Calculated properties

- amorphous InGaZnO4 with a low mass density of 5.24 g cm⁻³, O atom (bonded to 1 In, 1 Ga and 1 Zn; 3.48 Å from the defect) at an O vacancy holding one H (charge -1; as H on metal; the missing O was bonded to 1 In, 1 Ga and 1 Zn; nearest metals Ga at 1.5 Å, Zn at 1.7 Å, In at 2.3 Å, Zn at 3.0 Å and Zn at 3.3 Å): HSE06 on r2SCAN geometries (remark: such values missed their lab check; a learned potential made the glass; it may ionize in a larger cell; metals trap two of the electrons, and in HSE06 such forms are almost never as stable as charge +1) quadrupole coupling C_Q of ¹⁷O 4.85 MHz
- the reaction AlH3(N(CH3)3)* → AlH3* + N(CH3)3* on Mo(110) precovered with 2.9 (CH3)3CN per nm², 1.75 nm² cell: rev-vdW-DF2 (remark: this method missed its lab check on clean surfaces' barriers; only an estimate, as no saddle converged) energy of the transition state relative to the gas-phase reactant -1.43 eV
- the reaction TiCpCl3* → Ti(cyclo[CCHCHCHCH])Cl3* + H* on Si-terminated C54-TiSi2(111) precovered with 17.6 Ti per nm², 1.36 nm² cell: optB88-vdW//rev-vdW-DF2 (remark: the same calculation in rev-vdW-DF2 missed its lab check on clean surfaces' barriers; the program warned about an electronic state; an adsorbed state may be short-lived; it may split as it lands; only an estimate, as no saddle converged; further bonds break past the saddle) activation barrier from the adsorbed reactant 0.53 eV
- adsorbate-free Cu(110), reaction H2O → OH* + H* (dissociative adsorption), surface cell area 1.08 nm²: rev-vdW-DF2//r2SCAN+rVV10 (remark: not checked against measurements) adsorption energy before reaction (negative if bound) -0.47 eV, reaction energy (from the separated reactants to the product) -0.49 eV, reaction energy (from the separated reactants to the product, at the best site found) -0.54 eV
- β-Si3N4(0001) with 6.0 F and 6.0 NH per nm², etch step (*N)2(*NH)SiF + HF(g) + NH3(g) → (*N)(*NH)SiF2 + *NH + NH3(g) (HF breaking the Si-N back bond (to *N), with NH3 as the proton's relay), 1.50 nm² cell: transition-state theory on HSE06-D3(BJ)//r2SCAN+rVV10 with a ωB97M-V cluster correction (remark: r2SCAN+rVV10 missed its lab check on barriers) log10 of the rate constant of crossing the barrier in s⁻¹ (from the adsorbed state, 25 °C) -8.8, log10 of the rate constant of crossing the barrier in s⁻¹ (from the adsorbed state, 250 °C) 0.0, log10 of the rate constant of crossing the barrier in s⁻¹ (from the adsorbed state, 600 °C) 4.8
- amorphous oxide of Ga and Zn in the atomic ratio 5:1, O atom (bonded to 3 Ga; 3.17 Å from the defect) (the higher in coupling of 2 such) at an O vacancy (charge +2; the missing O was bonded to 3 Ga; nearest metals Ga at 1.9 Å, Ga at 2.8 Å, Ga at 2.9 Å, Ga at 3.1 Å and Ga at 3.6 Å): r²SCAN (remark: such values missed their lab check; a learned potential made the glass; includes a lasting rearrangement of the glass) quadrupole coupling C_Q of ¹⁷O 6.41 MHz, field-gradient asymmetry η 0.08
- amorphous oxide of In and Zn in the atomic ratio 1:1, O atom (bonded to 3 In; 3.25 Å from the defect) at interstitial H (charge -1; as H on metal; nearest metals Zn at 1.6 Å, Zn at 1.6 Å, In at 2.9 Å, In at 2.9 Å and In at 3.2 Å): LAK on r2SCAN geometries (remark: such values missed their lab check; a learned potential made the glass; usually not the lowest form at this charge; includes a lasting rearrangement of the glass) quadrupole coupling C_Q of ¹⁷O 5.06 MHz
- amorphous oxide of In and Ga in the atomic ratio 1:2, O atom (bonded to 1 In and 2 Ga; 3.12 Å from the defect) at an O vacancy (charge +2; the missing O was bonded to 3 In and 1 Ga; nearest metals In at 2.3 Å, In at 2.3 Å, Ga at 2.5 Å, In at 2.9 Å and Ga at 3.6 Å): LAK on r2SCAN geometries (remark: such values missed their lab check; a learned potential made the glass; includes a lasting rearrangement of the glass) quadrupole coupling C_Q of ¹⁷O 3.98 MHz
- orthorhombic NiSi in #62, randomly distributed substitutional Mo on Ni sites, concentration 6% on the nickel sublattice, 3.1 per 100 sites overall, frozen ions, orientationally averaged: r2SCAN + Kubo-Greenwood on PBEsol geometries (remark: a cell changed shape, which a film might not allow) residual resistivity 74.6 μΩ cm, residual resistivity per defect concentration 24 μΩ cm per % of sites
- thermal atomic layer deposition of W on W(110) from WBr5 and CH3OH, with WBr5 dosed first, doses: 10 Pa for 2 s then 100 Pa for 10 s, with 5 s purges: a mean-field microkinetic model on rev-vdW-DF2 (worse than guessing on published processes) (remark: this model missed its lab check; saturation is unsure, as dense layers rebuild the surface; no growth of W, with solid C favoured; that may be false, as this functional puts deposition too far uphill) net W growth per cycle (300 °C) 0.00 atoms/nm², net W growth per cycle (400 °C) 0.0070 atoms/nm²
- monoclinic ZrO2 in P21/c, Ca on Zr's site next to N on O's site, charge +3, at a 3-fold site of O, C1 symmetry, local vibrational mode: the 2nd highest of 3, mainly a stretch of O-N: r²SCAN (remark: its lab check passed, but had no case like this; the structure may be metastable in r2SCAN) harmonic wavenumber 1180 cm-1, harmonic wavenumber (¹⁵N in place of ¹⁴N at the defect's N) 1155 cm-1, harmonic wavenumber (¹⁸O in place of ¹⁶O at an O 1.28 Å from the defect's N) 1157 cm-1
- amorphous oxide of In and Ga in the atomic ratio 1:5, Ga atom (bonded to 4 O at 1.82 to 1.89 Å), quenched, defect-free, sample ID 5: LAK on r2SCAN geometries (remark: such values missed their lab check; a learned potential made the glass) quadrupole coupling C_Q of ⁷¹Ga -18.0 MHz
- aqueous-phase HCl attack cleaving the Ge–N linkage of the GeF3-NH2 cluster representing an oxidized germanium nitride surface, extra explicit H2O: 3, etchant: 1 mol/L, preassociated, mechanism: associative: DLPNO-CCSD(T)/CBS//B3LYP-D4 plus ωB97M-V/SMD solvation (remark: this method missed its lab check; the change with temperature is unreliable) log10 of the Eyring rate per bond in s⁻¹ (80 °C, 1 mol/L of preassociated etchant) -0.1
- *Al(C2H5)3Cl + *Cu → *Al(C2H5)2Cl + *Cu(C2H5) on CuAl(001) (η2, Al/Cu-terminated, cell axes b < c < a): harmonic transition-state theory on optB88-vdW//rev-vdW-DF2 (remark: the same calculation in rev-vdW-DF2 missed its lab check on barriers; the saddle is only one stage's, and another may be higher; DFT didn't follow the whole path) log10 of the forward rate constant in s⁻¹ (200 °C, per site at unit coverages) 6.2, log10 of the forward rate constant in s⁻¹ (300 °C, per site at unit coverages) 7.4, log10 of the forward rate constant in s⁻¹ (400 °C, per site at unit coverages) 8.2, log10 of the backward rate constant in s⁻¹ (300 °C, per site at unit coverages) 1.7
- In2O3 in the amorphous phase, nearest metal to an H on metal at an O vacancy holding two H (charge 0): LAK ΔSCF on r2SCAN geometries (remark: not checked against measurements; a learned potential made the glass; some sites aren't minima in HSE06; some sites include a lasting rearrangement of the glass) core-level In 3d binding-energy shift (relative to its element's mean in the defect-free film, mean over 14 sites where that is In) 0.15 eV, core-level In 3d binding-energy shift (relative to its element's mean in the defect-free film, lowest of 14 sites where that is In) -0.32 eV, core-level In 3d binding-energy shift (relative to its element's mean in the defect-free film, highest of 14 sites where that is In) 0.57 eV, scatter (1σ) of the core-level In 3d binding-energy shift (over 14 sites where that is In) 0.25 eV, core-level In 3d binding-energy shift (relative to its element's mean in the defect-free film, mean over the 4 sites where it's bonded to 4 O and 1 H) 0.27 eV, core-level In 3d binding-energy shift (relative to its element's mean in the defect-free film, mean over the 6 sites where it's bonded to 5 O and 1 H) 0.00 eV
- SiH2I on Si-terminated tetragonal MoSi2(112) with 5.6 preadsorbed I atoms per nm², 1.24 nm² surface supercell: r2SCAN+rVV10//rev-vdW-DF2 (remark: the same calculation in rev-vdW-DF2 missed its lab check on clean surfaces; the surface itself rearranges; the layer rearranges into a higher form than its reference, and a lower one may exist; an adsorbed state may be short-lived; the search may have missed a lower arrangement of the layer) formation energy (against SiH4(g), HI(g) and H2(g)) -0.92 eV, change in adsorption energy from the clean surface (positive if weaker) 0.90 eV
- GaN(0001) with 75% of a monolayer of Cl, counted per top Ga atom, one impact of a neutral 25 eV Kr atom, normal incidence, impact parameter 1.42 Å to Cl (1.8 Å above the top) and 0.16 Å to Ga (0.1 Å below the top), slab at 0 K, at the instant of peak force on the projectile: RPBE on r2SCAN geometries (remark: not checked against measurements; one trajectory, not a mean) potential energy (relative to the slab at rest and the projectile far away) 10.96 eV
- Th diffusion in fcc Ir along the Σ3 (112) symmetric tilt grain boundary with tilt axis [1-10]: RPBE (remark: the same calculation in r2SCAN missed its lab check) energy of the substitutional Th above the most stable state of Th there 0.21 eV, energy of the pair of substitutional Th and a vacancy on Ir sites above the most stable state of Th there 0.00 eV
- the aqueous cleavage of the Si-Ge bond of SiH2(GeH3)-GeH3 (a cluster model of SiGe) by HF, no further explicit waters, etchant at 1 mol/L, direct path with no adduct: ωB97M-V/SMD//B3LYP-D4 (remark: this method missed its lab check; ωB97M-V's barriers for Ge and SiGe are far above those from measured etch rates) gas-phase electronic part of the Gibbs energy barrier at 25 °C 196.5 kJ/mol, continuum solvation part of the Gibbs energy barrier at 25 °C -33.9 kJ/mol, zero-point part of the Gibbs energy barrier at 25 °C -3.3 kJ/mol, thermal enthalpy part of the Gibbs energy barrier at 25 °C -1.4 kJ/mol, entropic (-TΔS) part of the Gibbs energy barrier at 25 °C 30.0 kJ/mol
- beta-Ga2O3, H_{i}-Ca_{Ga} complex, charge +1, spin 1/2, on the Ga site with 6 O at a mean 2.00 Å, about C1 symmetry, nucleus: H with 1 O at 1.00 Å, part of the defect, 4.24 Å from the atom with the most spin: HSE principal ¹H hyperfine value (smallest in size) -0.84 MHz, principal ¹H hyperfine value (middle in size) -0.92 MHz, principal ¹H hyperfine value (largest in size) 1.76 MHz
- the reaction Rh(MeCp)(chd)* → Rh(cyclo[CH2CHCHCHCHCH])(MeCp)* + H* on Rh(211) precovered with 7.9 NH per nm², 1.78 nm² cell, chd: 1,3-cyclohexadiene: harmonic transition-state theory on optB88-vdW//rev-vdW-DF2 (remark: the same calculation in rev-vdW-DF2 missed its lab check on clean surfaces' barriers; the barrier may be too low, as DFT didn't follow the whole path; may be too fast, as any rise to the separated fragments isn't counted) log10 of the forward rate constant in s⁻¹ (200 °C) -9.5, log10 of the forward rate constant in s⁻¹ (300 °C) -6.1, log10 of the forward rate constant in s⁻¹ (400 °C) -3.7, log10 of the reaction probability per collision from the gas (300 °C, if the layer doesn't block it) -13.5
- amorphous In-Ga-Zn-O (In:Ga:Zn = 1:1:4), Zn atom (bonded to 4 O; 4.00 Å from the defect) at an O vacancy with one H 2.1 Å away (charge -1; as H on metal; the missing O was bonded to 1 Ga and 2 Zn; the metals nearest to the vacant site are Ga at 1.5 Å, Zn at 1.6 Å, Zn at 1.9 Å, Ga at 3.3 Å and Zn at 3.4 Å): r²SCAN (remark: not checked against measurements; a learned potential made the glass; it may ionize in a larger cell; metals trap two of the electrons, and in HSE06 such forms are almost never as stable as charge +1; without the cell's charged background, about 0.2 eV higher per unit of positive charge; with the core hole its sign may differ) initial-state Zn 1s binding-energy shift (relative to its element's mean in the defect-free film) -0.20 eV, initial-state Zn 1s binding-energy shift (relative to the same atom without the defect) -0.01 eV
- amorphous oxide of Ga and Zn in the atomic ratio 1:1, Zn atom (neighbours O at 1.87, 1.96 and 1.96 Å; nearest metal Zn at 2.91 Å; 2.21 Å from the defect) at an O vacancy holding one H (charge 0; as H on metal; the missing O was bonded to 2 Ga and 2 Zn; nearest metals Ga at 1.7 Å, Ga at 1.9 Å, Zn at 2.2 Å, Zn at 2.4 Å and Zn at 3.5 Å): LAK on r2SCAN geometries (remark: a learned potential made the glass; this form is never the stable one in HSE06) net s spin on the atom (in its PAW sphere) 0.011 electrons, net p spin on the atom (in its PAW sphere) 0.024 electrons, net d spin on the atom (in its PAW sphere) 0.020 electrons
- clean monoclinic HfO2(001) slab, Si atom (in C6H16NSi; bonded to 2 H and N, and to O of the surface) of reacted SiH3(NiPr2) (split into C6H16NSi (on Hf and O) and H (on Hf)), adsorbed at a surface density of 0.95 × 10¹⁴ per cm²: r2SCAN on r2SCAN+rVV10 geometries (remark: the surface is metastable, as it has a lower form; other products may be lower) Bader charge of Si (ground state) 2.91 e, Bader charge of Si (with the core hole, counting its charge) 2.51 e, adsorbate's gain of Bader electrons with the core hole (which overstates the charge transfer) 0.29